Calculated properties

r2SCAN run on Heusler Co2MnGa (Fm-3m) finished: density of states within about 0.4 eV of the Fermi energy = 0.663 states/eV per atom, spin polarization P close to the Fermi level = 15.30 %, largest atomic spin magnetic moment = 2.947 μ_B [experiment: ordered moment = 3 μB (L21, for Mn)]
PBEsol run on CuFe2O4 (I41/amd) finished: density of states within about 0.4 eV of the Fermi energy = 0.802 states/eV per atom, spin polarization P close to the Fermi level = -86.79 %, largest atomic spin magnetic moment = 1.326 μ_B
optB86b-vdW run on MoZn7 (Fm-3m), neutral interstitial C, calculated in a cell of 32 atoms finished: density of states within about 0.4 eV of the Fermi energy = 0.250 states/eV per atom
PBEsol run on Hf3ZrMo8 (R3m) finished: density of states within about 0.4 eV of the Fermi energy = 0.596 states/eV per atom